Computed values

(100)-oriented Cu4Y5La surface in P4/m, No. 83 by DFT (r2SCAN) => surface energy 1.08 J m-2
(010)-oriented AuY3O surface in Cmcm, No. 63 by r2SCAN+rVV10 => surface energy 1.25 J m-2
(0001)-oriented Pd5La surface in P6/mmm, No. 191 by DFT (PBEsol) => surface energy 1.64 J m-2
(001)-oriented perovskite neodymium scandate surface by DFT (r2SCAN) => surface energy 1.48 J m-2
(021)-oriented Pd3Mo surface in Pmmn, No. 59 by DFT (r2SCAN) => surface energy 2.01 J m-2
(20-21)-oriented NbGeH surface in P-6m2, No. 187 by DFT (r2SCAN) => surface energy 1.93 J m-2
(201)-oriented NiY3Ge2 surface in Pnma, No. 62, no spin by DFT (PBEsol) => surface energy 1.31 J m-2
(11-26)-oriented Si2BP surface in R3m, No. 160 by DFT (r2SCAN) => surface energy 1.03 J m-2
Cu2InGaTe4 in I-4, (100) surface by DFT (r2SCAN) => surface energy 0.57 J m-2
(401)-oriented arsenic triselenide surface in C2/m, No. 12 by r2SCAN+rVV10 => surface energy 0.22 J m-2
Li5TaO5 in C2/m, (010) surface by r2SCAN+rVV10 => surface energy 0.86 J m-2
RbLiCrO4 in P31c, (11-20) surface, no spin by DFT (r2SCAN) => surface energy 0.37 J m-2
(001)-oriented TbSF surface in P4/nmm, No. 129 by DFT (r2SCAN) => surface energy 0.55 J m-2
(20-3)-oriented In5Rh2 surface in C2/m, No. 12 by r2SCAN+rVV10 => surface energy 1.19 J m-2
(210)-oriented CsCl-type osmium monosilicide surface by DFT (r2SCAN) => surface energy 2.24 J m-2
(100)-oriented melilite-type Be2Er2GeO7 surface by DFT (r2SCAN) => surface energy 1.29 J m-2